Simulation summary

PBE0@PBE run on wurtzite aluminum arsenide finished: computed minimum direct band gap = 3.142 eV; vs observed: AlAs (F-43m): smallest direct gap = 3.0 eV (approximate)
GFN1-xTB (tight binding) run on Si4C3Ge in P3m1, #156, under 1.5 GPa finished: average volume per atom = 14.1 Å^3/atom
MACE-MPA-0 (machine-learned potential) run on GaIn3O6 in Cm finished: average volume per atom = 13.0 Å^3/atom
GLLB-SC run on Ge4SSe3 in Pm, -2.4% biaxial strain in the (001) plane (remark: doubtful) finished: directionally averaged hole effective mass (harmonic mean) = 0.319 m₀
optB88-vdW run on CdI2-type platinum diselenide, ε_[1-100] = -3%, uniaxial (remark: doubtful: it relaxed to a cell whose proportions differ from the given one's by over 8%; without LO-TO splitting) finished: ω_max(Γ) = 219 cm^-1
PBE+U run on BaIn2V4O12 in I-4 finished: largest atomic spin magnetic moment = 0.000 μ_B
GGA-PBE run on HgZn2Sn3P6 in P-4m2, #115, (110) biaxial strain, ε = -1% finished: average volume per atom = 24.0 Å^3/atom
optB86b-vdW run on GeBiSb3S7 in P3m1, #156 (remark: doubtful: it includes the strain energy of another functional's geometry) finished: formation enthalpy = -0.38 eV atom⁻¹